At the HSE06 at r2SCAN's lattice level, a defect pair of magnesium on the boron site and hydrogen in an interstitial position in boron nitride (BN) in F-43m (charge 0, nearly C3v symmetry, local vibrational mode: the only one, mainly a stretch of N-H) shows a harmonic frequency of 3596 cm^-1.
According to HSE06 on r2SCAN geometries (VASP), H_i at the (0001) double Shockley stacking fault (2SSF) of type (6,2) in silicon carbide (SiC) in P63mc (4H polytype, Zhdanov symbol read towards the Si-terminated face, charge state q = +1) (remark: not checked against measurements; a relaxation didn't converge; the roomier sites of the hexagonal layers at the fault's edges weren't tried; uncertain by about 0.01 eV from the potential step across the fault) has a segregation energy at the lowest site near the fault centre, negative if bound, from the lower-energy side of the polar fault of 0.001 eV.
According to DD-r2SCAN, a defect pair of an indium vacancy defect and an oxygen vacancy defect in bixbyite indium(III) oxide (indium site having 6 oxygen neighbours, mean distance 2.19 Å, excess of spin-up over spin-down worth 1 μB at charge 0 and 0 μB at charge -1) (remark: one charge is never the lowest (negative U); such barriers missed their lab check, and real ones can be far lower) has a classical barrier to electron trapping by the defect in charge state 0, from configuration-coordinate curves of 0.01 eV and an activation barrier for capture of an electron at charge 0, Marcus model of 0.02 eV.
At the RPBE level, an isolated Ti adatom at the A-type step (square microfacet) of Co(0001) (remark: the same calculation in r2SCAN+rVV10 missed its lab check on metal adatoms) shows an energy change on adsorbing a free atom at the step's foot (negative if bound) of -5.365 eV.
According to DFT-r2SCAN, a Zn atom (neighbours O at 1.93, 1.99 and 1.99 Å; H at 1.66 Å; nearest metal Zn at 2.82 Å; 1.66 Å from the defect) at an O vacancy holding one H (charge -1; as H on metal; the missing O was bonded to 1 In and 3 Zn; nearest metals In at 1.5 Å, Zn at 1.8 Å, Zn at 1.9 Å, Zn at 2.2 Å and In at 3.3 Å) in amorphous In-Zn-O with In:Zn = 1:3 (remark: not checked against measurements; a learned potential made the glass; it may ionize in a larger cell; metals trap two of the electrons, and in HSE06 such forms are almost never as stable as charge +1; without the cell's charged background, about 0.2 eV higher per unit of positive charge; with the core hole its sign may differ) has an initial-state Zn 1s binding energy relative to the average for zinc in the defect-free film of 0.52 eV and an initial-state Zn 1s core-level binding energy shift relative to the same atom in the defect-free structure of 0.42 eV.
At the DFT-HSE06 level, Cu on Ga's site near the interface of amorphous Al2O3 on amorphous InGa3Zn2O8 (0.4 Å into the amorphous InGa3Zn2O8 from interface 1, at a site bonded to 4 O) (remark: one site in one model; a metastable level; the glass itself may hold the carrier; includes a wider rearrangement of the stack; not converged with the cell's size; its depth differs with its charge; includes rebonding) shows a vertical defect level above the valence band edge of amorphous InGa3Zn2O8, charge state +3 to +2 of 1.78 eV, an ionic relaxation energy in charge state +2 after a vertical transition from charge state +3 of 1.22 eV and a configuration coordinate displacement ΔQ for the +3/+2 transition of 4.9 amu^½ Å.
According to r2SCAN+rVV10, an Al atom (bonded to 3 Cl, and to 2 O of the surface) of intact adsorbed AlCl3 on clean m-HfO2(001) (adsorbed at a surface density of 0.95 × 10¹⁴ per cm²) (remark: the surface is metastable, as it has a lower form; at best metastable, as a reacted form is lower) has a minimum bond distance r_min(Al–Cl) of 2.14 Å, a maximum bond distance r_max(Al–Cl) of 2.39 Å, a minimum adsorbate–substrate bond length d(Al–O) of 1.83 Å, a longest Al–O(surf) bond length of 1.84 Å and a z coordinate relative to the highest non-hydrogen atom of the slab without adsorbate of 1.1 Å.
According to DFT-r2SCAN, one He atom captured by the Ni monovacancy in nickel monoaluminide (NiAl) in Pm-3m (helium with 8 Al and 6 Ni in its coordination shell) has a partial charge on helium from Bader analysis of -0.15 e and a helium atomic volume V from Bader partitioning of 5.2 Å3.
At the r2SCAN+rVV10 level, a 5-atom palladium cluster adsorbed on the α-cristobalite SiO2(101) surface bearing 2.4 trimethylsiloxy and 2.4 OH groups per nm² (non-reacted adsorption configuration) (remark: this method missed its lab check; may include a change of the surface itself; an atom lies within the surface; the flat form isn't level) shows an E_upright/heaped − E_flat of -1.36 eV.
According to r2SCAN on HSE06 geometries, a defect pair of magnesium on the gallium site and tin on the gallium site in β-gallium(III) oxide in C2/m (charge +1, spin 1/2, on the Ga site with 6 O at a mean 2.00 Å and the Ga site with 6 O at a mean 2.00 Å, about C1 symmetry, nucleus: O with 3 Ga at 1.85 to 1.93 Å, 2.76 Å from the atom with the most spin) has a ¹⁷O quadrupole coupling constant of 6.18 MHz and a spin density integrated over the atom's Voronoi cell of 0.047 electrons.
According to ωB97M-V/SMD//B3LYP-D4, the second transition state for Si–O bond cleavage by aqueous F⁻ in the SiO2 cluster model Si(OH)2F-OSi(OH)3 (no further explicit waters, etchant at 1 mol/L, associative path; at this point: Si-O breaks and H transfer) has a WBI(Si–O_leaving) of 0.15, a q_IAO(central Si) of 2.02 e and a partial charge on the leaving oxygen from intrinsic atomic orbital analysis of -1.13 e.
At the ωB97M-V//r2SCAN+rVV10 level, the reaction La* + Cl* + HCOOH(g) → La(HCOO)* + HCl(g) at a top La atom (originally bonded to 8 Cl) on LaCl3 surface with (10-10) orientation (1.96 nm² slab cell) (remark: not checked against measurements) shows a ligand-uptake reaction energy of -0.33 eV.